DFT results

According to PBE+D3(BJ), Al2TeSe in R3m has a calculated minimum direct energy gap of 1.257 eV.
According to DFT (PBEsol), Pt2CoFe3 in P3m1, no. 156 has a calculated band-gap energy of 0.0 eV.